First-principles data

| Formula | Space group | Method | Remark | Result |
|---|---|---|---|---|
| SrPdAu4 | P-6m2 | GGA-PBEsol | - | formation energy -0.48 eV/atom |
| GdIr<sub>2</sub>Ga<sub>2</sub> | I4/mmm | LDA | - | net spin moment 1.41 μB per atom |
| TaMo<sub>2</sub>S<sub>2</sub>Se<sub>4</sub> | P3m1 | rev-vdW-DF2 | doubtful: it includes the strain energy of another functional's geometry | formation energy -0.67 eV/atom |
| Mg4STeSe2 | Amm2 | SevenNet-l3i5 (machine-learned potential) | - | B<sub>0</sub> 43 GPa |
| Zr8ZnCdGa2 | P422 | HSE06 | - | B<sub>0</sub> 105 GPa |
| Ag<sub>2</sub>NaAsSe<sub>4</sub> | I-4 | r²SCAN | without LO-TO splitting | highest phonon wavenumber at q = 0 (without LO–TO splitting) 267 cm^-1 |
| Co<sub>4</sub>HfZrSi<sub>4</sub> | Cmmm | GGA-PBEsol | - | B<sub>0</sub> 203 GPa |
| Sr2Al3Ge | R-3m | HSE12s | - | calculated band gap 0.00 eV |